Calculated properties

amorphous-phase InGaZnO$_4$, Zn atom (with a share of the trapped electrons; neighbours O at 2.00, 2.11 and 2.12 Å; nearest metal Zn at 2.53 Å; 1.54 Å from the defect) at an O vacancy holding one H (charge -1; as H on metal; the missing O was bonded to 3 In and 1 Zn; nearest metals Zn at 1.5 Å, Zn at 1.7 Å, Zn at 1.8 Å, Zn at 2.4 Å and Zn at 3.2 Å) | r2SCAN (remark: such values missed their lab check; a learned potential made the glass; metals trap two of the electrons, and in HSE06 such forms are almost never as stable as charge +1; includes a lasting rearrangement of the glass) | quadrupole coupling C_Q of ⁶⁷Zn -13.9 MHz | field-gradient asymmetry η 0.54